compound; symmetry; method; Fe 3d PDOS per atom integrated over occupied states; occupied Fe 3d band center relative to the valence band maximum [eV]; P 3p PDOS per atom integrated over occupied states; occupied P 3p band center relative to the valence band maximum [eV]; O 2p PDOS per atom integrated over occupied states; occupied O 2p band center relative to the valence band maximum [eV]
FeP2O7; P21; r2SCAN+U; 5.6; -5.49; 1.0; -5.10; 5.0; -2.81